optB88-vdW//r2SCAN+rVV10 run on pristine TiN(100), reaction Si2Cl6 → SiCl3* + SiCl3* at a full inhibitor layer of butanethiol (bound by BuSH → C4H9S* + ½ H2; 5.6 per nm²), surface cell area 1.78 nm² (remark: not checked against measurements; from a constrained structure, not a true saddle; the inhibitors move aside, over an unknown barrier; the reference layer relaxed to a lower form) finished: transition-state energy (relative to the separated reactants) = 5.78 eV, activation barrier (from the adsorbed state) = 6.32 eV, shift of the transition-state energy by the inhibitor (inhibited less uninhibited surface, each at its best site) = 8.33 eV
rev-vdW-DF2//r2SCAN+rVV10 run on amorphous HfO2 with 6.7 OH per nm², reaction O-H* + Hf(NMe2)4 → O-Hf(NMe2)3* + HNMe2 (Hf(NMe2)4 = tetrakis(dimethylamido)hafnium) at a full inhibitor layer of pinacolborane (bound by HBpin + H* → BC6H12O2* + H2; 3.3 per nm²), 1.19 nm² cell (remark: not checked against measurements; from a constrained structure, not a true saddle; one patch of a glass that a learned potential made) finished: transition-state energy (relative to the separated reactants) = 6.27 eV, activation barrier (from the adsorbed state) = 6.87 eV, shift of the transition-state energy by the inhibitor (inhibited less uninhibited surface, each at its best site) = 7.93 eV
HSE06-D3(BJ)//r2SCAN+rVV10 run on a-InGaZnO4 (6.9 OH/nm²), reaction Ru(PhEt)(Et-chd) → Ru(PhEt)* + Et-chd (Ru(PhEt)(Et-chd) = (1-ethyl-1,4-cyclohexadiene)(ethylbenzene)ruthenium), surface cell area 1.16 nm² (remark: r2SCAN+rVV10 missed its lab check on barriers; a lower path may exist; one patch of a glass that a learned potential made; the saddle may be that of another motion; the slab has a lower form) finished: transition-state energy (relative to the separated reactants) = 0.33 eV
optB88-vdW//r2SCAN+rVV10 run on bare copper(111), reaction Hf(MeCp)2Me2 → Hf(MeCp)2Me* + Me* (Hf(MeCp)2Me2 = dimethylbis(methylcyclopentadienyl)hafnium) at a full inhibitor layer of butanethiol (bound by BuSH → C4H9S* + ½ H2; 6.1 per nm²), surface cell area 1.48 nm² (remark: not checked against measurements; a higher saddle may lie on the way; a surface atom is drawn up, over an unknown barrier; from a constrained structure, not a true saddle; the top may be a constrained point on the way into the layer) finished: transition-state energy (relative to the separated reactants) = 2.72 eV, shift of the transition-state energy by the inhibitor (inhibited less uninhibited surface, each at its best site) = 2.82 eV
rev-vdW-DF2//r2SCAN+rVV10 run on bare tungsten(110), reaction Hf(NMe2)4 → C8H23HfN4* + H* (by C-H scission; Hf(NMe2)4 = tetrakis(dimethylamido)hafnium) at a full inhibitor layer of octylphosphonic acid (bound by OctPO3H2 → PC8H18O3* + ½ H2; 5.4 per nm²), less one molecule per cell,, surface cell area 1.48 nm² (remark: not checked against measurements; from a constrained structure, not a true saddle; the inhibitors move aside, over an unknown barrier; the reference layer relaxed to a lower form) finished: transition-state energy (relative to the separated reactants) = 6.51 eV, activation barrier (from the adsorbed state) = 6.99 eV, shift of the transition-state energy by the inhibitor (inhibited less uninhibited surface, each at its best site) = 9.55 eV
optB88-vdW//r2SCAN+rVV10 run on α-cristobalite SiO2(101) with 4.9 Q³ silanols per nm², reaction Ru(tmm)(CO)3 → Ru(tmm)(CO)2* + CO (Ru(tmm)(CO)3 = tricarbonyl(trimethylenemethane)ruthenium) at a full inhibitor layer of (dimethylamino)trimethylsilane (bound by SiMe3(NMe2) + H* → SiC3H9* + C2H7N; 2.5 per nm²), surface cell area 1.63 nm² (remark: not checked against measurements) finished: transition-state energy (relative to the separated reactants) = 1.92 eV, activation barrier (from the adsorbed state) = 2.54 eV, shift of the transition-state energy by the inhibitor (inhibited less uninhibited surface, each at its best site) = 1.02 eV, reaction energy (from the separated reactants to the adsorbed products) = 1.56 eV, reaction energy (from the separated reactants to the separated products) = 1.64 eV
optB88-vdW//r2SCAN+rVV10 run on (2×1)-O/Mo(110) with 1/2 ML of O at 3-fold sites, reaction HfCl4 → HfCl3* + Cl* at a full inhibitor layer of (dimethylamino)trimethylsilane (bound by SiMe3(NMe2) → SiC3H9* + C2H6N*; 1.1 per nm²), less one molecule per cell,, surface cell area 1.82 nm² (remark: not checked against measurements; from a constrained structure, not a true saddle) finished: transition-state energy (relative to the separated reactants) = -2.43 eV
r2SCAN+rVV10 run on bare ruthenium(0001), reaction Ru(EtCp)2 → C14H17Ru* + H* (by C-H scission; Ru(EtCp)2 = bis(ethylcyclopentadienyl)ruthenium) at a full inhibitor layer of (3-aminopropyl)triethoxysilane (bound by APTES → SiC9H22NO3* + ½ H2; 1.3 per nm²), less one molecule per cell,, surface cell area 1.57 nm² (remark: not checked against measurements; a higher saddle may lie on the way) finished: transition-state energy (relative to the separated reactants) = -1.58 eV, activation barrier (from the adsorbed state) = 0.24 eV, shift of the transition-state energy by the inhibitor (inhibited less uninhibited surface, each at its best site) = 0.71 eV
optB88-vdW//r2SCAN+rVV10 run on bare tetragonal W2N(001), of the β-Mo2N type, reaction HfCl4 → HfCl3* + Cl* at a full inhibitor layer of (dimethylamino)trimethylsilane (bound by SiMe3(NMe2) → SiC5H14N* + ½ H2; 2.0 per nm²), less one molecule per cell,, 1.46 nm² cell (remark: not checked against measurements; its electronic state is in doubt; the slab has a lower form) finished: transition-state energy (relative to the separated reactants) = -2.80 eV, activation barrier (from the adsorbed state) = 0.34 eV, shift of the transition-state energy by the inhibitor (inhibited less uninhibited surface, each at its best site) = 0.35 eV, reaction energy (from the separated reactants to the adsorbed products) = -2.88 eV
rev-vdW-DF2//r2SCAN+rVV10 run on amorphous Al2O3 with 7.2 OH per nm², reaction [C5H7O2]* + Mo(NMe2)4 → NMe2* + [C5H7O2]Mo(NMe2)3* (Mo(NMe2)4 = tetrakis(dimethylamido)molybdenum) at a full inhibitor layer of acetylacetone (enol) (bound by Hacac + OH* → C5H7O2* + H2O; 3.6 per nm²), 1.11 nm² cell (remark: not checked against measurements; from a constrained structure, not a true saddle; one patch of a glass that a learned potential made; the slab has a lower form; the top may be a constrained point on the way into the layer) finished: transition-state energy (relative to the separated reactants) = 2.21 eV
HSE06-D3(BJ)//r2SCAN+rVV10 run on model native oxide of Mo: a-MoO3, 4.1 OH nm⁻², reaction O-H* + RuCp2 → O-Ru(C5H5)* + CpH (RuCp2 = bis(cyclopentadienyl)ruthenium), surface cell area 1.46 nm² (remark: r2SCAN+rVV10 missed its lab check on barriers; from a constrained structure, not a true saddle; its electronic state is in doubt; one patch of a glass that a learned potential made) finished: transition-state energy (relative to the separated reactants) = 1.69 eV
r2SCAN+rVV10 run on hydroxylated m-ZrO2(-111), bridging OH coverage 4.5 nm⁻², reaction O-H* + Mo(cht)(CO)3 → O-Mo(CO)3(cht·H)* (Mo(cht)(CO)3 = tricarbonyl(cycloheptatriene)molybdenum), surface cell area 1.33 nm² (remark: this method missed its lab check on barriers) finished: transition-state energy (relative to the separated reactants) = -0.44 eV, largest barrier from a minimum on the path itself = 0.75 eV
rev-vdW-DF2//r2SCAN+rVV10 run on Si(100)-(2×1), with one NH2 and one H on each dimer, and every NH2 on the same side of the row, reaction MoOCl4 → MoCl4* + O*, 1.18 nm² cell (remark: r2SCAN+rVV10 missed its lab check on barriers) finished: transition-state energy (relative to the separated reactants) = -0.36 eV
optB88-vdW//r2SCAN+rVV10 run on hydroxyl-covered hexagonal La2O3(0001) (OH coverage 10.0 nm⁻²), reaction O-H* + Ru(EtCp)2 → O-Ru(EtCp)* + EtCpH (Ru(EtCp)2 = bis(ethylcyclopentadienyl)ruthenium) at a full inhibitor layer of butanethiol (bound by BuSH + OH* → C4H9S* + H2O; 5.8 per nm²), less one molecule per cell,, surface cell area 1.20 nm² (remark: not checked against measurements; from a constrained structure, not a true saddle; the slab has a lower form; the surface has many forms, and lower ones may exist) finished: transition-state energy (relative to the separated reactants) = 6.11 eV, activation barrier (from the adsorbed state) = 7.19 eV, shift of the transition-state energy by the inhibitor (inhibited less uninhibited surface, each at its best site) = 5.03 eV